Calculated properties

r2SCAN and HSE06 gives BaAg₂RuF₈ (space group #10) a strongest IR peak position of 571 1/cm, an integrated molar absorption coefficient of the strongest IR band of 764 km/mol, a total IR intensity of 2898 km/mol and a highest polar LO phonon frequency of 637 1/cm.

DFT-r2SCAN gives half-Heusler HfRhAs a strongest IR peak position of 211 1/cm, an integrated molar absorption coefficient of the strongest IR band of 644 km/mol, a total IR intensity of 716 km/mol and a highest polar LO phonon frequency of 240 1/cm.

DFT-r2SCAN gives LaSnSbO6 (space group P312) a strongest IR peak position of 489 1/cm, an integrated molar absorption coefficient of the strongest IR band of 1607 km/mol, a total IR intensity of 6816 km/mol and a highest polar LO phonon frequency of 682 1/cm.

DFT-r2SCAN gives Hf₂N₂S (space group #71) a strongest IR peak position of 426 1/cm, an integrated molar absorption coefficient of the strongest IR band of 3830 km/mol, a total IR intensity of 8821 km/mol and a highest polar LO phonon frequency of 725 1/cm.

r2SCAN+rVV10 and r2SCAN gives AgCN (space group #160) a strongest IR peak position of 2211 1/cm, an integrated molar absorption coefficient of the strongest IR band of 206 km/mol, a total IR intensity of 314 km/mol and a highest polar LO phonon frequency of 2221 1/cm.

DFT-r2SCAN predicts that Sr2Bi2O7 (space group Imma) has a strongest IR peak position of 348 1/cm, an integrated molar absorption coefficient of the strongest IR band of 1152 km/mol, a total IR intensity of 8196 km/mol and a highest polar LO phonon frequency of 645 1/cm.

PBEsol+U predicts that PtCrTaO₆ (space group #102) has a strongest IR peak position of 642 1/cm, an integrated molar absorption coefficient of the strongest IR band of 2203 km/mol, a total IR intensity of 8984 km/mol and a highest polar LO phonon frequency of 819 1/cm.

r2SCAN+rVV10 and PBEsol gives BaGdCuSe3 (space group Cmcm) a strongest IR peak position of 135 1/cm, an integrated molar absorption coefficient of the strongest IR band of 381 km/mol, a total IR intensity of 1140 km/mol and a highest polar LO phonon frequency of 212 1/cm.

r2SCAN+U and HSE06 predicts that K₃Co₂F₇ (space group #5) has a strongest IR peak position of 378 1/cm, an integrated molar absorption coefficient of the strongest IR band of 345 km/mol, a total IR intensity of 2313 km/mol and a highest polar LO phonon frequency of 515 1/cm.

DFT-r2SCAN gives CdZnSi2P4 (space group I-4) a strongest IR peak position of 479 1/cm, an integrated molar absorption coefficient of the strongest IR band of 1324 km/mol, a total IR intensity of 2945 km/mol and a highest polar LO phonon frequency of 509 1/cm.

r2SCAN+U and HSE06 predicts that NaCrW₂O₈ (space group #13) has a strongest IR peak position of 590 1/cm, an integrated molar absorption coefficient of the strongest IR band of 2164 km/mol, a total IR intensity of 10875 km/mol and a highest polar LO phonon frequency of 998 1/cm.

DFT-r2SCAN predicts that Mg₂ZnCrN₄ (space group #121) has a strongest IR peak position of 718 1/cm, an integrated molar absorption coefficient of the strongest IR band of 5130 km/mol, a total IR intensity of 9794 km/mol and a highest polar LO phonon frequency of 864 1/cm.

r2SCAN+rVV10 and r2SCAN predicts that Mg2Ga2Te2S3 (space group P-3m1) has a strongest IR peak position of 234 1/cm, an integrated molar absorption coefficient of the strongest IR band of 1418 km/mol, a total IR intensity of 3284 km/mol and a highest polar LO phonon frequency of 445 1/cm.

DFT-r2SCAN gives Na₄TiO₄ (space group #2) a strongest IR peak position of 708 1/cm, an integrated molar absorption coefficient of the strongest IR band of 844 km/mol, a total IR intensity of 3743 km/mol and a highest polar LO phonon frequency of 811 1/cm.

DFT-r2SCAN predicts that Sc₂SiO₅ (space group #141) has a strongest IR peak position of 877 1/cm, an integrated molar absorption coefficient of the strongest IR band of 2675 km/mol, a total IR intensity of 8949 km/mol and a highest polar LO phonon frequency of 1016 1/cm.

r2SCAN+U and HSE06 gives ZnFeCrO4 (space group Imma) a strongest IR peak position of 448 1/cm, an integrated molar absorption coefficient of the strongest IR band of 1069 km/mol, a total IR intensity of 4952 km/mol and a highest polar LO phonon frequency of 676 1/cm.

DFT-r2SCAN predicts that BaSr₂AlO₄F (space group #140) has a strongest IR peak position of 181 1/cm, an integrated molar absorption coefficient of the strongest IR band of 1426 km/mol, a total IR intensity of 4914 km/mol and a highest polar LO phonon frequency of 796 1/cm.

r2SCAN+rVV10 and r2SCAN gives MoSeS (space group #187) a strongest IR peak position of 292 1/cm, an integrated molar absorption coefficient of the strongest IR band of 47.2 km/mol, a total IR intensity of 72.5 km/mol and a highest polar LO phonon frequency of 461 1/cm.

DFT-r2SCAN predicts that SrPtTeO₆ (space group #149) has a strongest IR peak position of 505 1/cm, an integrated molar absorption coefficient of the strongest IR band of 2726 km/mol, a total IR intensity of 4562 km/mol and a highest polar LO phonon frequency of 684 1/cm.

DFT-r2SCAN predicts that BaIn2(P2O7)2 (space group C2/c) has a strongest IR peak position of 936 1/cm, an integrated molar absorption coefficient of the strongest IR band of 2078 km/mol, a total IR intensity of 14447 km/mol and a highest polar LO phonon frequency of 1243 1/cm.

DFT-r2SCAN gives Tb2Sn2O7 (space group Fd-3m) a strongest IR peak position of 349 1/cm, an integrated molar absorption coefficient of the strongest IR band of 4302 km/mol, a total IR intensity of 8321 km/mol and a highest polar LO phonon frequency of 695 1/cm.

r2SCAN+rVV10 and r2SCAN predicts that GaSe (space group P-6m2) has a strongest IR peak position of 213 1/cm, an integrated molar absorption coefficient of the strongest IR band of 225 km/mol, a total IR intensity of 282 km/mol and a highest polar LO phonon frequency of 252 1/cm.

DFT-r2SCAN gives Ge₂SiO₆ (space group #15) a strongest IR peak position of 955 1/cm, an integrated molar absorption coefficient of the strongest IR band of 1682 km/mol, a total IR intensity of 5894 km/mol and a highest polar LO phonon frequency of 1094 1/cm.

DFT-r2SCAN gives Ca₂B₂O₅ (space group #19) a strongest IR peak position of 1360 1/cm, an integrated molar absorption coefficient of the strongest IR band of 1579 km/mol, a total IR intensity of 6871 km/mol and a highest polar LO phonon frequency of 1481 1/cm.